Computed values

* amorphous InGaZnO4 with 6.9 OH per nm², surface O atom (bonded to Ga, and to Si of the adsorbate; 0.4 Å above the adsorbate-free surface's top heavy atom) beside the adsorbed product of the step O-SiHCl2* + H2O → O-SiHCl(OH)* + HCl (earlier: SiHCl3 binds at O-H and loses Cl as HCl), coverage 0.86 per nm²: r²SCAN+rVV10 (remark: one small patch, and a learned potential made the glass; the surface is metastable, as it has a lower form; the product may have lower forms) O-Ga bond distance 1.79 angstrom, d(O–Si_ads) 1.60 angstrom